At the r²SCAN+rVV10 level, Pt-doped Ir(111) with 0.25 ML Pt substituted in the surface layer (remark: the added element's arrangement is assumed) shows a d-band centre of top-layer Ir relative to the Fermi level of -2.26 eV and a d-band centre of top-layer Pt relative to the Fermi level of -2.96 eV.